Calculated properties

Within HSE06 + spin-orbit coupling, ThCr2Si2-type BaZn₂P₂ is found to have an intrinsic carrier concentration at 300 K of 2.4e+14 cm⁻³, an intrinsic carrier concentration at 600 K of 1.3e+17 cm⁻³ and an intrinsic carrier concentration at 900 K of 1.5e+18 cm⁻³.

Within HSE06 + spin-orbit coupling, orthorhombic LaTiAsO₂ [Cmcm] is found to have an intrinsic carrier concentration at 300 K of 2e+18 cm⁻³, an intrinsic carrier concentration at 600 K of 9.6e+18 cm⁻³ and an intrinsic carrier concentration at 900 K of 2.4e+19 cm⁻³.

B2 ZrRu was studied in HSE06 + spin-orbit coupling, where its intrinsic carrier concentration at 300 K equals 2.6e+21 cm⁻³, its intrinsic carrier concentration at 600 K equals 2.6e+21 cm⁻³ and its intrinsic carrier concentration at 900 K equals 2.6e+21 cm⁻³.

hexagonal La₃TiP₅ [P6₃/mcm] was studied in r2SCAN + spin-orbit coupling (remark: The undoped crystal's own electrons and holes change the coefficient by 10 μV/K or more up to 10²¹ per cm³ at 300 K, up to 10²¹ at 600 K and up to 10²¹ at 900 K, and the second set's often at heavier doping and lower temperature too. Those values hang on the overlap, and on giving electrons and holes the same relaxation time. r2SCAN can close a real gap. HSE06 gives these bands no gap), where its intrinsic carrier concentration at 300 K equals 1.8e+21 cm⁻³, its intrinsic carrier concentration at 600 K equals 1.9e+21 cm⁻³ and its intrinsic carrier concentration at 900 K equals 2e+21 cm⁻³.

monoclinic Ba₂ZrTaS₆ [P2₁/c] was studied in HSE06 + spin-orbit coupling, where its intrinsic carrier concentration at 300 K equals 1.8e+21 cm⁻³, its intrinsic carrier concentration at 600 K equals 1.8e+21 cm⁻³ and its intrinsic carrier concentration at 900 K equals 1.8e+21 cm⁻³.

orthorhombic germanium selenide was studied in HSE06 + spin-orbit coupling, where its intrinsic carrier concentration at 900 K equals 3.7e+16 cm⁻³.

Within HSE06 + spin-orbit coupling, monoclinic ordered WSe₀.₅S₁.₅ [Pm] is found to have an intrinsic carrier concentration at 900 K of 1.4e+16 cm⁻³.

monoclinic Ba₂Bi₂O₂S₃ [C2/m] was studied in r2SCAN + spin-orbit coupling, where its intrinsic carrier concentration at 900 K equals 1.7e+16 cm⁻³.

famatinite-type Cu₃SbSe₄ was studied in r2SCAN + spin-orbit coupling (remark: The undoped crystal's own electrons and holes change the coefficient by 10 μV/K or more up to 10²¹ per cm³ at 300 K, up to 10²¹ at 600 K and up to 10²¹ at 900 K, and the second set's often at heavier doping and lower temperature too. Those values hang on the overlap, and on giving electrons and holes the same relaxation time. r2SCAN can close a real gap. HSE06 gives these bands no gap), where its intrinsic carrier concentration at 300 K equals 6.5e+20 cm⁻³, its intrinsic carrier concentration at 600 K equals 7.3e+20 cm⁻³ and its intrinsic carrier concentration at 900 K equals 8.6e+20 cm⁻³.

Within HSE06 + spin-orbit coupling, monoclinic Ba₂ZnAsN [P2₁/m] is found to have an intrinsic carrier concentration at 900 K of 5.3e+16 cm⁻³.

Within HSE06 + spin-orbit coupling, hexagonal K₅AuP₂ [P6₃/mmc] is found to have an intrinsic carrier concentration at 900 K of 1e+17 cm⁻³.

monoclinic Pd(SO₄)₂ [C2/m] was studied in r2SCAN + spin-orbit coupling (remark: The undoped crystal's own electrons and holes change the coefficient by 10 μV/K or more up to 10¹⁸ per cm³ at 900 K, and the second set's often at heavier doping and lower temperature too. Those values hang on the gap, and on giving electrons and holes the same relaxation time. r2SCAN usually makes a gap too narrow. HSE06 gives these bands a gap of 2.83 eV; The holes are so heavy that they may hop rather than move in bands, which the calculation assumes), where its intrinsic carrier concentration at 900 K equals 8.3e+16 cm⁻³.

Within HSE06 + spin-orbit coupling, orthorhombic cobalt sulfarsenide (CoAsS) [Pmn2₁] is found to have an intrinsic carrier concentration at 600 K of 2.7e+16 cm⁻³ and an intrinsic carrier concentration at 900 K of 7.8e+17 cm⁻³.

MgZn4O5 [P3m1] was studied in r2SCAN + spin-orbit coupling, where its intrinsic carrier concentration at 900 K equals 8.9e+15 cm⁻³.

orthorhombic ordered Mg₀.₂₅Cd₀.₇₅Te [Amm2] was studied in HSE06 + spin-orbit coupling, where its intrinsic carrier concentration at 900 K equals 6.9e+14 cm⁻³.

NaPd3Si2 [Imm2] was studied in HSE06 + spin-orbit coupling, where its intrinsic carrier concentration at 300 K equals 1.1e+21 cm⁻³, its intrinsic carrier concentration at 600 K equals 1.1e+21 cm⁻³ and its intrinsic carrier concentration at 900 K equals 1.2e+21 cm⁻³.

monoclinic Mo₃Al₈ [C2/m] was studied in r2SCAN + spin-orbit coupling (remark: The undoped crystal's own electrons and holes change the coefficient by 10 μV/K or more up to 10²⁰ per cm³ at 300 K, up to 10²¹ at 600 K and up to 10²¹ at 900 K, and the second set's often at heavier doping and lower temperature too. Those values, of which some even have their sign reversed, hang on the overlap, and on giving electrons and holes the same relaxation time. HSE06 gives these bands a gap of 0.18 eV), where its intrinsic carrier concentration at 300 K equals 4.8e+19 cm⁻³, its intrinsic carrier concentration at 600 K equals 1e+20 cm⁻³ and its intrinsic carrier concentration at 900 K equals 1.9e+20 cm⁻³.

Within r2SCAN + spin-orbit coupling, pilsenite (Bi4Te3) [R-3m] (remark: The undoped crystal's own electrons and holes change the coefficient by 10 μV/K or more up to 10¹⁹ per cm³ at 300 K, up to 10²⁰ at 600 K and up to 10²⁰ at 900 K, and the second set's often at heavier doping and lower temperature too. Those values, of which some even have their sign reversed, hang on the overlap, and on giving electrons and holes the same relaxation time. r2SCAN can close a real gap) is found to have an intrinsic carrier concentration at 300 K of 1.4e+19 cm⁻³, an intrinsic carrier concentration at 600 K of 4.3e+19 cm⁻³ and an intrinsic carrier concentration at 900 K of 1.1e+20 cm⁻³.

orthorhombic Sr₃In₄Pb [Cmcm] was studied in r2SCAN + spin-orbit coupling (remark: The undoped crystal's own electrons and holes change the coefficient by 10 μV/K or more up to 10²⁰ per cm³ at 300 K, up to 10²¹ at 600 K and up to 10²¹ at 900 K, and the second set's often at heavier doping and lower temperature too. Those values hang on the overlap, and on giving electrons and holes the same relaxation time. r2SCAN can close a real gap. HSE06 gives these bands no gap), where its intrinsic carrier concentration at 300 K equals 3.2e+20 cm⁻³, its intrinsic carrier concentration at 600 K equals 3.9e+20 cm⁻³ and its intrinsic carrier concentration at 900 K equals 5e+20 cm⁻³.

trigonal SnAs₄Te₇ [P-3m1] was studied in HSE06 + spin-orbit coupling, where its intrinsic carrier concentration at 300 K equals 5.9e+17 cm⁻³, its intrinsic carrier concentration at 600 K equals 8e+18 cm⁻³ and its intrinsic carrier concentration at 900 K equals 2.9e+19 cm⁻³.

Cd2TeSe [R3m] was studied in r2SCAN + spin-orbit coupling (remark: The undoped crystal's own electrons and holes change the coefficient by 10 μV/K or more up to 10¹⁸ per cm³ at 600 K and up to 10¹⁹ at 900 K, and the second set's often at heavier doping and lower temperature too. Those values, of which some even have their sign reversed, hang on the gap, and on giving electrons and holes the same relaxation time. r2SCAN usually makes a gap too narrow. HSE06 gives these bands a gap of 0.77 eV), where its intrinsic carrier concentration at 300 K equals 6.4e+14 cm⁻³, its intrinsic carrier concentration at 600 K equals 1.3e+17 cm⁻³ and its intrinsic carrier concentration at 900 K equals 1.1e+18 cm⁻³.

Within HSE06 + spin-orbit coupling, orthorhombic La₃SnO₆ [Cmc2₁] is found to have an intrinsic carrier concentration at 300 K of 6.5e+19 cm⁻³, an intrinsic carrier concentration at 600 K of 1.3e+20 cm⁻³ and an intrinsic carrier concentration at 900 K of 1.9e+20 cm⁻³.

Within r2SCAN + spin-orbit coupling, orthorhombic BaMg₅Si₃ [Cmcm] (remark: The undoped crystal's own electrons and holes change the coefficient by 10 μV/K or more up to 10¹⁹ per cm³ at 300 K, up to 10²⁰ at 600 K and up to 10²⁰ at 900 K, and the second set's often at heavier doping and lower temperature too. Those values, of which some even have their sign reversed, hang on the overlap, and on giving electrons and holes the same relaxation time. r2SCAN can close a real gap. HSE06 gives these bands a gap of 0.07 eV) is found to have an intrinsic carrier concentration at 300 K of 1.8e+19 cm⁻³, an intrinsic carrier concentration at 600 K of 4.9e+19 cm⁻³ and an intrinsic carrier concentration at 900 K of 9.7e+19 cm⁻³.

Within HSE06 + spin-orbit coupling, Sb2S3 [P21/m] is found to have an intrinsic carrier concentration at 900 K of 2.2e+16 cm⁻³.

ZnCo2Se4 [Fd-3m] was studied in r2SCAN + spin-orbit coupling (remark: The undoped crystal's own electrons and holes change the coefficient by 10 μV/K or more up to 10¹⁸ per cm³ at 300 K, up to 10²⁰ at 600 K and up to 10²⁰ at 900 K, and the second set's often at heavier doping and lower temperature too. Those values, of which some even have their sign reversed, hang on the gap, and on giving electrons and holes the same relaxation time. r2SCAN usually makes a gap too narrow. HSE06 gives these bands a gap of 0.91 eV), where its intrinsic carrier concentration at 300 K equals 1.4e+17 cm⁻³, its intrinsic carrier concentration at 600 K equals 1.1e+19 cm⁻³ and its intrinsic carrier concentration at 900 K equals 6e+19 cm⁻³.

Within r2SCAN + spin-orbit coupling, MoAl3 [C2/m] (remark: The undoped crystal's own electrons and holes change the coefficient by 10 μV/K or more up to 10²⁰ per cm³ at 300 K, up to 10²¹ at 600 K and up to 10²¹ at 900 K, and the second set's often at heavier doping and lower temperature too. Those values, of which some even have their sign reversed, hang on the overlap, and on giving electrons and holes the same relaxation time. HSE06 gives these bands a gap of 0.09 eV) is found to have an intrinsic carrier concentration at 300 K of 2.6e+19 cm⁻³, an intrinsic carrier concentration at 600 K of 6.8e+19 cm⁻³ and an intrinsic carrier concentration at 900 K of 1.4e+20 cm⁻³.

Ca4SbPO [I4mm] was studied in HSE06 + spin-orbit coupling, where its intrinsic carrier concentration at 900 K equals 7.9e+14 cm⁻³.

orthorhombic BaSrZnAs₂ [Cmc2₁] was studied in r2SCAN + spin-orbit coupling (remark: The undoped crystal's own electrons and holes change the coefficient by 10 μV/K or more up to 10¹⁸ per cm³ at 900 K, and the second set's often at heavier doping and lower temperature too. Those values hang on the gap, and on giving electrons and holes the same relaxation time. r2SCAN usually makes a gap too narrow. HSE06 gives these bands a gap of 1.08 eV), where its intrinsic carrier concentration at 600 K equals 1e+16 cm⁻³ and its intrinsic carrier concentration at 900 K equals 3.3e+17 cm⁻³.

Within HSE06 + spin-orbit coupling, tetragonal SrCdBi₂ [I4/mmm] is found to have an intrinsic carrier concentration at 300 K of 1e+20 cm⁻³, an intrinsic carrier concentration at 600 K of 2e+20 cm⁻³ and an intrinsic carrier concentration at 900 K of 3e+20 cm⁻³.

alpha-RhBi₂ was studied in r2SCAN + spin-orbit coupling (remark: The undoped crystal's own electrons and holes change the coefficient by 10 μV/K or more up to 10²⁰ per cm³ at 300 K, up to 10²¹ at 600 K and up to 10²¹ at 900 K, and the second set's often at heavier doping and lower temperature too. Those values, of which some even have their sign reversed, hang on the overlap, and on giving electrons and holes the same relaxation time. HSE06 gives these bands no gap), where its intrinsic carrier concentration at 300 K equals 1.1e+20 cm⁻³, its intrinsic carrier concentration at 600 K equals 2.1e+20 cm⁻³ and its intrinsic carrier concentration at 900 K equals 3.9e+20 cm⁻³.

1T-zirconium disulfide was studied in HSE06 + spin-orbit coupling, where its intrinsic carrier concentration at 900 K equals 9.5e+15 cm⁻³.

Within HSE06 + spin-orbit coupling, monoclinic CaAuScSe₃ [P2₁/m] is found to have an intrinsic carrier concentration at 300 K of 2.1e+17 cm⁻³, an intrinsic carrier concentration at 600 K of 3.9e+18 cm⁻³ and an intrinsic carrier concentration at 900 K of 1.4e+19 cm⁻³.